Computed values

Crystal & Symmetry & System & Theory & Result \\
\hline
CdNa4O3 & Imm2, #44 & temperature: 300, carriers: electrons, doping: 19 & r²SCAN & effective polar phonon frequency in energy units 41 meV; longitudinal (P-wave) modulus fed into AMSET 97 GPa \\
tetragonal TlSe & I4/mcm & temperature: 300, carriers: electrons, doping: 19 & phonons at Γ and the response to a field (r²SCAN+rVV10) & effective polar phonon frequency in energy units 12 meV \\